First-principles data

* LiZn2GaO4 [I-42m]: SevenNet-l3i5 (machine-learned potential) VRH shear modulus G 41.30 GPa, isotropic Young's modulus in the Voigt–Reuss–Hill (VRH) scheme 109.8 GPa, elastic stiffness coefficient c11 132.9 GPa, elastic stiffness coefficient c12 87.49 GPa, elastic stiffness coefficient c13 96.79 GPa, elastic stiffness coefficient c33 141.8 GPa
* Ca2SiSe2S2 [Cc]: LDA atomic volume 22.9 Å³/atom
* HgTe [F-43m, no. 216], +2.4% biaxial strain in the (001) plane: SOGGA strain energy per atom 4.351 meV/atom, ⟨σ∥⟩ (tension positive) 0.862 GPa
* SrHfAs2O8 [P-3m1, no. 164]: PET-OMat-S (machine-learned potential) B0 65 GPa
* AgSnSb [Ima2]: r2SCAN-L (remark: doubtful: the k-mesh, or the interpolation on it, may be too coarse) density of states within about 0.4 eV of the Fermi energy 0.466 states/eV per atom
* HgZn4Se3Te2 [R3m, no. 160]: PET-MAD-S 1.6 (machine-learned potential) B0 51 GPa
* CuFe [Cmmm]: PBEsol+DMFT calculated band-gap energy 0.00 eV
* Be2Pb2BiSb3 [C2, no. 5]: MACE-MPA-0 (machine-learned potential) (remark: without LO-TO splitting) highest optical phonon frequency at Γ 452 cm-1
* CuMgPtSb [F-43m, no. 216]: N12-SX calculated band-gap energy 0.00 eV
* Rb2PdH2 [I4/mmm, no. 139]: r2SCAN+D3(BJ) static dielectric constant 8.3
* Mg3HgTe4 [P-43m, no. 215]: PBEsol atomic volume 33.7 Å³/atom
* Na3PO4 [I-42m]: SevenNet-0 (machine-learned potential) (remark: without LO-TO splitting) highest optical phonon frequency at Γ 961 cm-1
* NiGe [Pmmn, no. 59]: HSE06 calculated band-gap energy 0.00 eV
* zinc-blende GeC [F-43m]: PBEsol atomic volume 11.9 Å³/atom
* V5Ir [Cmmm, no. 65]: r2SCAN-L density of states within about 0.2 eV of the Fermi energy 0.801 states/eV per atom
* Ti3CuRh2 [P4/mmm, no. 123]: HSE06 atomic volume 14.5 Å³/atom
* Te2As2S [R-3m, no. 166]: LDA B0 42 GPa
* In2Ga3N3As2 [R3m]: MACE-MPA-0 (machine-learned potential) atomic volume 17.8 Å³/atom
* Bi2OS2 [Ibam, no. 72]: r2SCAN+D3(BJ) (remark: without LO-TO splitting) highest optical phonon frequency at Γ 452 cm-1
* SrNiO3 [P6_3mc, no. 186]: r2SCAN min. optical phonon freq. at Γ (imag. as negative) 73.25 cm-1
* Zn3Ta2O8 [Cmce, no. 64]: r2SCAN+D3(BJ)-ATM (remark: doubtful) reciprocal of the direction-averaged inverse hole effective mass 2.701 mₑ
* FrLi3S2 [P-3m1, no. 164], -1% biaxial strain in the (10-10) plane: r2SCAN+D4+SOC strain energy per atom 0.245 meV/atom, ⟨σ∥⟩ (tension positive) -0.122 GPa
* AgPS [Pnma, no. 62]: r2SCAN (remark: without LO-TO splitting) highest optical phonon frequency at Γ 521 cm-1
* Ca2CdP2 [P3m1]: r2SCAN formation energy -1.04 eV per atom